When the recoil ejection of O from the surface of chlorinated monoclinic HfO2(-111) bearing 2.3 terminal Cl/nm² and 6.9 μ-Cl/nm² (one run with a 11.75 eV kick on the O atom 2.20 Å under the highest atom, 3-fold O-Hf bonded to the surface, 25° from the outward normal at a random open azimuth, 1.31 nm² surface cell at 0 K) is calculated with r²SCAN molecular dynamics, the magnetic moment from the spin density inside the O's atomic spheres at a simulation time of 70.94 fs is 1.50 μ_B, the magnetic moment from the spin density inside the O's atomic spheres at a simulation time of 87.39 fs is 1.54 μ_B and the magnetic moment from the spin density inside the O's atomic spheres at a simulation time of 104.11 fs is 1.56 μ_B.
We ran r²SCAN molecular dynamics on the recoil ejection of O from the surface of bare wurtzite ZnO(10-10) (kick along the outward normal to the O atom, which has 4 O-Zn bonds to the surface and lies 0.99 Å below the highest atom, 1.34 nm² cell at 0 K, one trajectory after a recoil of 8.016 eV) and found that its magnetic moment from the spin density inside the O's atomic spheres at a simulation time of 5.56 fs is 0.00 μ_B, its magnetic moment from the spin density inside the O's atomic spheres at a simulation time of 11.4 fs is 0.00 μ_B, its magnetic moment from the spin density inside the O's atomic spheres at a simulation time of 16.59 fs is 0.00 μ_B, its magnetic moment from the spin density inside the O's atomic spheres at a simulation time of 23.8 fs is 0.36 μ_B, its magnetic moment from the spin density inside the O's atomic spheres at a simulation time of 33.14 fs is 1.09 μ_B and its magnetic moment from the spin density inside the O's atomic spheres at a simulation time of 42.72 fs is 1.23 μ_B.